DFT results

Q: What does PBEsol ΔSCF on r²SCAN+rVV10 geometries give for a surface Ru atom (bonded to H and 9 Ru, and to 2 B of the adsorbate; 1.1 Å below the adsorbate-free surface's top heavy atom) beside reacted B2H6 (split into B2H5 (on Ru) and H (on Ru)) on Ru(0001), with a quarter layer of O in hcp hollows (2×2) (coverage 0.99 per nm²) (remark: its lab check passed, but had no case like this; other products may be lower)?
A: The Ru 3d5/2 core-level binding energy relative to E_F (calibrated against one experimental peak) is 279.75 eV and the ΔE_B(Ru 3d5/2) relative to the substrate line is -0.25 eV.